{"compound": "gas-phase oxidative addition TaHCp2 + SiH4 → TaH2(SiH3)Cp2", "method": "ωB97X-D3(BJ)", "TS entropy for step 1 of 2 at 298 K and 1 bar relative to the separated reactants, triplet path [J/(mol K)]": -143.2, "ZPE contribution to the activation enthalpy ΔH‡ relative to separated reactants, triplet path, step 1 of 2 [kJ mol⁻¹]": 4.7}
{"compound": "gas-phase reaction Hf(CH3)2Cp2 + SiCl(OSiH3)3 → Hf(CH3)2CpCl + Si(OSiH3)3(cyclo[CHCHCHCHCH])", "system": "second reactant: a molecular model of a chloride; surface modeled: silica", "method": "ωB97X-D3(BJ)", "relative entropy ΔS of the singlet TS in step 1 of 2 at 298 K and 1 bar (separated reactants as zero) [J/(mol K)]": -230.5, "zero-point energy contribution to the transition-state enthalpy relative to the separated reactants (singlet pathway, step 1 of 2) [kJ mol⁻¹]": 6.0}
{"compound": "gas-phase oxidative addition RhCp + H2S → RhHCp(SH)", "method": "ωB97X-D3(BJ)", "transition-state entropy at 298 K and 1 bar (relative to the separated reactants, triplet path) [J/(mol K)]": -133.7, "zero-point contribution to the transition-state enthalpy (relative to the separated reactants, triplet path) [kJ/mol]": 1.1}
{"compound": "the gas-phase oxidative addition Ir(C2H4)(acac) + CH4 → IrH(C2H4)(acac)(CH3)", "system": "acac: acetylacetonate", "method": "ωB97X-D3(BJ)", "relative entropy ΔS of the singlet TS in step 2 of 2 at 298 K and 1 bar (separated reactants as zero) [J/(mol K)]": -144.5, "zero-point energy contribution to the transition-state enthalpy relative to the separated reactants (singlet pathway, step 2 of 2) [kJ mol⁻¹]": 1.8}